Calculated properties

[PBEsol on rescaled r²SCAN geometries] cubic Cu (space group #225), sulfur at an interstitial site, under 1 bar of S2, if no compound forms (remark: not checked against measurements): common logarithm of the equilibrium S-to-host atom ratio in solid solution at 100 °C = -30.9, common logarithm of the equilibrium S-to-host atom ratio in solid solution at 400 °C = -19.2, common logarithm of the equilibrium S-to-host atom ratio in solid solution at 800 °C = -13.8
[PBEsol on rescaled r²SCAN geometries] IrAl (space group Pm-3m), interstitial S, under 1 bar each of H2S and H2, if no compound forms (remark: not checked against measurements; the real crystal is probably full of vacancies, unlike this ideal one; the small cell strains the interstitial, raising its energy): common logarithm of the equilibrium S-to-host atom ratio in solid solution at 100 °C = -89.0, common logarithm of the equilibrium S-to-host atom ratio in solid solution at 400 °C = -50.3, common logarithm of the equilibrium S-to-host atom ratio in solid solution at 800 °C = -32.2
[RPBE on rescaled r²SCAN geometries] cubic TiN (space group #225), sulfur at an interstitial site, S takes a site of N and pushes that atom out, under 1 bar each of H2S and H2, if no compound forms (remark: not checked against measurements; the small cell strains the interstitial, raising its energy): common logarithm of the equilibrium S-to-host atom ratio in solid solution at 100 °C = -100.2, common logarithm of the equilibrium S-to-host atom ratio in solid solution at 400 °C = -56.5, common logarithm of the equilibrium S-to-host atom ratio in solid solution at 800 °C = -36.1
[r²SCAN+rVV10 on rescaled r²SCAN geometries] TiSi2 (space group Fddd), interstitial S, S takes a site of Si and pushes that atom out, under 1 bar each of H2S and H2, if no compound forms (remark: not checked against measurements): common logarithm of the equilibrium S-to-host atom ratio in solid solution at 100 °C = -33.1, common logarithm of the equilibrium S-to-host atom ratio in solid solution at 400 °C = -19.4, common logarithm of the equilibrium S-to-host atom ratio in solid solution at 800 °C = -13.0
[r²SCAN] cubic W (space group #229), sulfur at an interstitial site, under 1 bar each of H2S and H2, if no compound forms (remark: not checked against measurements): common logarithm of the equilibrium S-to-host atom ratio in solid solution at 100 °C = -87.5, common logarithm of the equilibrium S-to-host atom ratio in solid solution at 400 °C = -49.6, common logarithm of the equilibrium S-to-host atom ratio in solid solution at 800 °C = -32.0
[PBEsol on rescaled r²SCAN geometries] cubic AlNi (space group #221), sulfur at an interstitial site, under 1 bar of S2, if no compound forms (remark: not checked against measurements): common logarithm of the equilibrium S-to-host atom ratio in solid solution at 100 °C = -44.6, common logarithm of the equilibrium S-to-host atom ratio in solid solution at 400 °C = -26.5, common logarithm of the equilibrium S-to-host atom ratio in solid solution at 800 °C = -18.1
[r²SCAN+rVV10 on rescaled r²SCAN geometries] cubic AlCo (space group #221), sulfur at an interstitial site, under 1 bar each of H2S and H2, if no compound forms (remark: not checked against measurements; run without spin, though r2SCAN would give the crystal moments; the small cell strains the interstitial, raising its energy): common logarithm of the equilibrium S-to-host atom ratio in solid solution at 100 °C = -84.2, common logarithm of the equilibrium S-to-host atom ratio in solid solution at 400 °C = -47.7, common logarithm of the equilibrium S-to-host atom ratio in solid solution at 800 °C = -30.6
[PBEsol on rescaled r²SCAN geometries] tetragonal AlTi (space group #123), sulfur at an interstitial site, under 1 bar of S2, if no compound forms (remark: not checked against measurements; run without spin, though r2SCAN would give the crystal moments): common logarithm of the equilibrium S-to-host atom ratio in solid solution at 800 °C = -2.4
[RPBE on rescaled r²SCAN geometries] cubic AlRu (space group #221), sulfur at an interstitial site, under 1 bar each of H2S and H2, if no compound forms (remark: not checked against measurements): common logarithm of the equilibrium S-to-host atom ratio in solid solution at 100 °C = -44.9, common logarithm of the equilibrium S-to-host atom ratio in solid solution at 400 °C = -26.2, common logarithm of the equilibrium S-to-host atom ratio in solid solution at 800 °C = -17.4
[r²SCAN] cubic ScAl3 (space group #221), sulfur at an interstitial site, under 1 bar each of H2S and H2, if no compound forms (remark: not checked against measurements): common logarithm of the equilibrium S-to-host atom ratio in solid solution at 100 °C = -32.3, common logarithm of the equilibrium S-to-host atom ratio in solid solution at 400 °C = -18.7, common logarithm of the equilibrium S-to-host atom ratio in solid solution at 800 °C = -12.2
[r²SCAN+rVV10 on rescaled r²SCAN geometries] cubic Rh (space group #225), one sulfur atom captured by a single vacancy, vacancies in equilibrium, under 1 bar of S2, if no compound forms (remark: not checked against measurements): common logarithm of the equilibrium S-to-host atom ratio in solid solution at 100 °C = -7.1, common logarithm of the equilibrium S-to-host atom ratio in solid solution at 400 °C = -5.5, common logarithm of the equilibrium S-to-host atom ratio in solid solution at 800 °C = -4.7
[PBEsol on rescaled r²SCAN geometries] cubic Pd (space group #225), one sulfur atom captured by a single vacancy, vacancies in equilibrium, under 1 bar of S2, if no compound forms (remark: not checked against measurements; run without spin, though r2SCAN would give the crystal moments; beyond the dilute limit, so only a formal value): common logarithm of the equilibrium S-to-host atom ratio in solid solution at 100 °C = 7.7, common logarithm of the equilibrium S-to-host atom ratio in solid solution at 400 °C = 2.7, common logarithm of the equilibrium S-to-host atom ratio in solid solution at 800 °C = 0.5
[r²SCAN+rVV10 on rescaled r²SCAN geometries] cubic RuSi (space group #221), sulfur at an interstitial site, under 1 bar each of H2S and H2, if no compound forms (remark: not checked against measurements; the small cell strains the interstitial, raising its energy): common logarithm of the equilibrium S-to-host atom ratio in solid solution at 100 °C = -94.1, common logarithm of the equilibrium S-to-host atom ratio in solid solution at 400 °C = -53.1, common logarithm of the equilibrium S-to-host atom ratio in solid solution at 800 °C = -34.0